Computed values

TiSi2 (space group Cmcm), stoichiometric crystal by PBEsol + transition-state theory with r²SCAN vibrations (remark: the same calculation in r2SCAN missed its lab check on diffusion in compounds; leaves out a mechanism that could be faster; a lower path may exist) => Ea(Df.u., ∥ b, 300 °C) for net transport of whole formula units, non-tracer 5.27 eV, base-10 logarithm of the formula-unit diffusion coefficient for net, non-tracer transport along [010], in cm²/s, at 100 °C -68.7, base-10 logarithm of the formula-unit diffusion coefficient for net, non-tracer transport along [010], in cm²/s, at 300 °C -43.8, base-10 logarithm of the formula-unit diffusion coefficient for net, non-tracer transport along [010], in cm²/s, at 400 °C -36.9